Computed values

Within harmonic transition-state theory on r²SCAN+rVV10//rev-vdW-DF2, the reaction CH3OH* → CH3O* + H* on Mo(110) precovered with 2.9 (CH3)3CN per nm² (1.75 nm² cell) (remark: the same calculation in rev-vdW-DF2 missed its lab check on clean surfaces' barriers; any barrier to entering the layer is left out) is found to have a log10 of the reactive uptake coefficient at 300 °C, excluding site blocking by the layer of -0.3.
Within harmonic transition-state theory on r²SCAN+rVV10//rev-vdW-DF2, the reaction Ru(CO)4* → Ru(CO)3* + CO* on Ru(0001) precovered with 7.9 NH per nm² (1.02 nm² cell) (remark: the same calculation in rev-vdW-DF2 missed its lab check on clean surfaces' barriers; the layer rearranges into a higher form than its reference, and a lower one may exist; may be too fast, as any rise to the separated fragments isn't counted) is found to have a log10 of the reactive uptake coefficient at 300 °C, excluding site blocking by the layer of 0.0.
RhH(PF3)4* → Rh(PF3)4* + H* on Rh(111) with 7.6 × 10¹⁴ H atoms/cm² present beforehand (surface cell area 1.57 nm²) was studied in harmonic transition-state theory on RPBE//rev-vdW-DF2 (remark: may be too fast, as any rise to the separated fragments isn't counted), where its log10 of the reactive uptake coefficient at 300 °C, excluding site blocking by the layer equals -19.5.
the reaction Ir(MeCp)(cod)* → Ir(cyclo[CCH2CH2CHCHCH2CH2CH])(MeCp)* + H* on Ir(111) precovered with 3.7 N per nm² (1.61 nm² cell, cod: 1,5-cyclooctadiene) was studied in harmonic transition-state theory on optB88-vdW//rev-vdW-DF2 (remark: the same calculation in rev-vdW-DF2 missed its lab check on clean surfaces' barriers; any barrier to entering the layer is left out), where its log10 of the reactive uptake coefficient at 300 °C, excluding site blocking by the layer equals 0.0.